{"compound": "tetragonal RbLaSe4", "space_group": "P4/nbm", "system": "(310)-oriented surface", "method": "r²SCAN", "surface energy [J/m²]": 0.5}
{"compound": "tetragonal Ni12Pt3Al", "space_group": "P4/mmm", "system": "(001)-oriented surface", "method": "r²SCAN", "surface energy [J/m²]": 2.4}
{"compound": "wurtzite-kesterite copper zinc silicon sulfide", "system": "(010)-oriented surface", "method": "r²SCAN", "surface energy [J/m²]": 0.4}
{"compound": "tetragonal AgAlSnSe4", "space_group": "I-4", "system": "(211)-oriented surface", "method": "r2SCAN+rVV10", "surface energy [J/m²]": 0.6}
{"compound": "orthorhombic silicon monoselenide", "space_group": "Pnma", "system": "(011)-oriented surface", "method": "r2SCAN+rVV10", "surface energy [J/m²]": 0.2}
{"compound": "tetragonal Ti3Si", "space_group": "P42/n", "system": "(210)-oriented surface", "method": "PBEsol", "surface energy [J/m²]": 2.3}
{"compound": "hexagonal LaHTe", "space_group": "P-6m2", "system": "(11-20)-oriented surface", "method": "r²SCAN", "surface energy [J/m²]": 0.8}
{"compound": "Sc5HfN5", "space_group": "C2/m", "system": "(201) surface", "method": "r²SCAN", "surface energy [J/m²]": 1.8}